Simulation summary

When SrFe2Sb2 (P-3m1) is calculated with HSE06 (remark: doubtful: it relaxed to a cell whose proportions differ from the given one's by over 8%), the density of states within about 0.2 eV of the Fermi level is 0.341 states/eV per atom, the spin polarisation near the Fermi level is -3.20 %, the elastic constant C11 is 37.38 GPa, the elastic constant C12 is 37.21 GPa, the elastic constant C13 is 39.70 GPa and the elastic constant C33 is 96.30 GPa.
We ran PBEsol on ReRh₂ (Cmcm, orthorhombic) (remark: without LO-TO splitting) and found that its highest zone-center phonon is 264 cm⁻¹.
We ran r2SCAN on alpha-cristobalite SiO2 (P41212) (+1% biaxial strain in the (100) plane) and found that its lowest optical phonon at the zone centre (negative if imaginary) is 48.36 cm⁻¹.
When MgZn₃Se₃Te (R3m, rhombohedral) is calculated with PBEsol, the formation energy is -0.71 eV per atom.
When Cd₃In₂GaP₃Se₃ (Cm, monoclinic) ((010) biaxial strain, ε = +0.8%) is calculated with PET-OMat-S (machine-learned potential), the energy relative to the unstrained cell is 1.161 meV/atom and the mean in-plane stress, positive in tension is 0.836 GPa.
We ran r2SCAN on GaAlNAs (P3m1, trigonal) (at 9 gigapascals) and found that its volume is 15.3 Å³ per atom.
When NbAu₂Ga (Cmmm, orthorhombic) is calculated with r2SCAN+SOC, the volume is 17.0 Å³ per atom.
We ran r2SCAN+D3(BJ) on CsRbAg₂Se₂ (P4mm, tetragonal) (remark: doubtful) and found that its mean electronic relative permittivity is 5.487 and its long-wavelength refractive index (mean over directions) is 2.342.
We ran PBEsol on Au₂CdSnS₄ (I4̄2m, tetragonal) and found that its formation energy is -0.22 eV per atom.
We ran PET-OMat-S (machine-learned potential) on Zr₂CuP (Amm2, orthorhombic) and found that its shear modulus (Hill average) is 75.70 GPa, its Young's modulus (Hill average) is 192.2 GPa, its Poisson's ratio (Hill average) is 0.270, its longitudinal speed of sound in a polycrystal is 5.983 km/s, its transverse speed of sound in a polycrystal is 3.360 km/s and its elastic Debye temperature is 431.7 K.
When Ba4RhAsCl2 (P2/m) is calculated with PBEsol, the formation energy is -1.40 eV per atom.
When TiWN (P31m, trigonal) is calculated with MACE-MPA-0 (machine-learned potential) (remark: without LO-TO splitting), the highest zone-center phonon is 452 cm⁻¹.
When CsNdS₂ (P6₃/mmc, hexagonal) (at 2 gigapascals) is calculated with PBEsol, the largest spin moment on one atom is 2.900 μB.
When CdRhPdZn (F-43m) is calculated with PBEsol+DMFT, the largest lasting moment of a d shell in the paramagnet is 0.010 μB, the largest instantaneous moment of a d shell is 0.964 μB and the mass enhancement of the quasiparticles is 1.067.
We ran HSE06 on Li₂PbO₃ (lithium metaplumbate) (C2/c, monoclinic) and found that its calculated smallest direct gap is 2.777 eV.
We ran r2SCAN on K3OI (Pm-3m) and found that its formation energy is -1.46 eV per atom.
When CsLiMgS₂ (C2/m, monoclinic) is calculated with PBEsol, the elastic Debye temperature is 276.0 K.
We ran LDA on Fe₂Co (P3̄m1, trigonal) ((0001) biaxial strain, ε = -3%) and found that its density of states within about 0.2 eV of the Fermi level is 0.742 states/eV per atom, its spin polarisation near the Fermi level is -13.51 % and its largest spin moment on one atom is 2.571 μB.
When ScNiC₂ (Amm2, orthorhombic) is calculated with HSE06, the calculated band gap is 0.00 eV.
When Ag2PtCuAl2 (C2) is calculated with SOGGA11 (remark: doubtful: the cells may differ in a second way, such as a distortion that only some of them made, so their differences needn't come from the stated change), the volume is 16.2 Å³ per atom.
When TiPt₂ (I4/mmm, tetragonal) (with the lattice vectors of HfPt₂) is calculated with BLYP, the calculated band gap is 0.00 eV.
When TlInTe₂ (thallium indium ditelluride) (I4̄m2, tetragonal) is calculated with TPSSh, the calculated smallest direct gap is 1.329 eV.
When K₂AgOBr (P4/mmm, tetragonal) is calculated with r2SCAN, the formation energy is -1.33 eV per atom.
When LuMn₂O₆ (P3̄1m, trigonal) is calculated with SevenNet-0 (machine-learned potential), the lowest optical phonon at the zone centre (negative if imaginary) is 124.6 cm⁻¹.
We ran LDA on Pb₄SnSe₂Te₃ (R3m, rhombohedral) ((0001) biaxial strain, ε = -1.5%) (remark: doubtful: the gap is so narrow that the bands may be crossed or inverted) and found that its calculated smallest direct gap is 0.334 eV.
When Rb3SeO4H (P-43m) (on the lattice of Cs3SeO4H) is calculated with revM06, the calculated band gap is 5.00 eV.
When Zr₂Ir₃Cd₂ (R3̄m, rhombohedral) (+2.4% uniaxial strain parallel to [11̄00]) is calculated with HSEsol, the calculated band gap is 0.00 eV.
We ran HSE06 on Sc3SeP2 (Immm) and found that its density of states within about 0.2 eV of the Fermi level is 0.235 states/eV per atom, its shear modulus (Hill average) is 71.03 GPa, its Young's modulus (Hill average) is 172.3 GPa, its Poisson's ratio (Hill average) is 0.213, its longitudinal speed of sound in a polycrystal is 6.981 km/s and its transverse speed of sound in a polycrystal is 4.215 km/s.
When half-Heusler CuMgBi (at 3 gigapascals) is calculated with PBEsol, the density of states within about 0.2 eV of the Fermi level is 0.181 states/eV per atom and the mean Fermi velocity is 7.895 10⁵ m/s.
When Ta₃NbAs₄Se₄ (Pm, monoclinic) is calculated with PBEsol, the bulk modulus is 127 GPa.
When PbZn₃Se₂Te₂ (Cm, monoclinic) is calculated with r2SCAN, the lowest optical phonon at the zone centre (negative if imaginary) is 27.44 cm⁻¹.
We ran PET-OMat-S (machine-learned potential) on MnAgZnIn (P4mm) (-2.25% uniaxial strain along [110]) (remark: doubtful: it relaxed to a cell whose proportions differ from the given one's by over 8%) and found that its energy relative to the unstrained cell is 1.988 meV/atom and its uniaxial stress, positive in tension is -1.807 GPa.